Computed values

Compound	Space group	Case	Method	Remark	Result
RhGeTe	Pbca	F on Te's site	r2SCAN with HSE06 band edges	further charges may be stable	(+/0) CTL above the VBM 0.65 eV; donor ionization energy (+/0) 0.01 eV
orthorhombic SrAl₂S₄	No. 70	N substitutional on S, 32h position, fractional coordinates 0.01, 0.35, 0.5	HSE06	-	acceptor ionization energy (0/-) 1.45 eV; (0/-) CTL below the CBM 3.36 eV
Ba2MgBiSb	Cmc21	K on Ba's site, site 4a at 0 0.2 0.32	HSE06	-	acceptor ionization energy (0/-) 0.02 eV; (0/-) CTL below the CBM 1.17 eV
α-Ge	-	Bi–Bi complex (Bi_Ge–Bi_Ge)	HSE06	-	(2+/0) CTL above the VBM 0.46 eV; (2+/0) CTL below the CBM 0.29 eV
monoclinic AgCdInS₃	No. 8	Y substitutional on Cd	DD-RSH-CAM	-	(+/0) CTL above the VBM 1.70 eV; donor ionization energy (+/0) 0.02 eV
ilmenite ZnSnO₃	-	Sb substitutional on Sn	r2SCAN with HSE06 band edges	-	(+/0) CTL above the VBM 3.34 eV; donor ionization energy (+/0) 0.02 eV
tetragonal Sr₂RhTaO₆	No. 87	Ta-on-Rh antisite defect	r2SCAN with HSE06 band edges	further charges may be stable	(2+/+) CTL above the VBM 2.65 eV; (2+/+) CTL below the CBM 0.37 eV
GeSe2	Fdd2	Sb on Ge's site, site 16b at 0.12 0.14 -0.02	HSE06	-	(+/0) CTL above the VBM 1.34 eV; donor ionization energy (+/0) 1.14 eV; acceptor ionization energy (0/-) 1.59 eV; (0/-) CTL below the CBM 0.89 eV
Lu₃Ga₅O₁₂ garnet	-	Ga-on-Lu antisite defect	DD-RSH-CAM	-	(2+/+) CTL above the VBM 1.25 eV; (2+/+) CTL below the CBM 5.40 eV; (+/0) CTL above the VBM 1.82 eV; donor ionization energy (+/0) 4.83 eV; (0/2-) CTL above the VBM 5.74 eV; (0/2-) CTL below the CBM 0.91 eV
cubic Al₄SbAs₃	No. 215	Mg substitutional on Al	DD-RSH-CAM	further charges may be stable	acceptor ionization energy (0/-) 0.12 eV; (0/-) CTL below the CBM 1.35 eV
rhombohedral Ba₃SrZn₂W₂O₁₂	No. 160	Ho substitutional on Sr	r2SCAN with HSE06 band edges	further charges may be stable; 4f levels left out	(+/0) CTL above the VBM 3.69 eV; donor ionization energy (+/0) 0.80 eV
Sc2S3	Fddd	S vacancy, site 16e at 0.37 0.12 0.12	r2SCAN with HSE06 band edges	further charges may be stable	(2+/+) CTL above the VBM 1.91 eV; (2+/+) CTL below the CBM 0.08 eV; (+/0) CTL above the VBM 1.97 eV; donor ionization energy (+/0) 0.02 eV
monoclinic Ca₄SiN₄	No. 14	Ca interstitial	r2SCAN with HSE06 band edges	further charges may be stable	(2+/+) CTL above the VBM 2.33 eV; (2+/+) CTL below the CBM 0.13 eV; (+/0) CTL above the VBM 2.43 eV; donor ionization energy (+/0) 0.03 eV
SrSiO3	Pm-3m	Co on Sr's site	HSE06	-	(+/0) CTL above the VBM 0.44 eV; donor ionization energy (+/0) 4.27 eV; acceptor ionization energy (0/-) 4.16 eV; (0/-) CTL below the CBM 0.55 eV
monoclinic Cd₂Si₂AsP₃	No. 5	P-site vacancy, 4c site (0.25, 0.24, 0.3)	HSE06	further charges may be stable	(3+/+) CTL above the VBM 0.18 eV; (3+/+) CTL below the CBM 1.73 eV; (+/0) CTL above the VBM 0.86 eV; donor ionization energy (+/0) 1.05 eV; acceptor ionization energy (0/-) 0.95 eV; (0/-) CTL below the CBM 0.96 eV
Zn5TeSe4	I-4m2	interstitial H	DD-RSH-CAM	-	(+/-) CTL above the VBM 1.63 eV; (+/-) CTL below the CBM 0.98 eV